Calculated properties

1. Li₂TiGeO₅ (No. 1): DFT-r2SCAN density 3.78 g/cm³, cohesive energy 5.37 eV/atom
2. V₅Si₃B (No. 193): DFT-r2SCAN density 5.43 g/cm³, energy above competing phases 1 meV/atom, cohesive energy 5.52 eV/atom, states at Fermi level 0.56 per eV per atom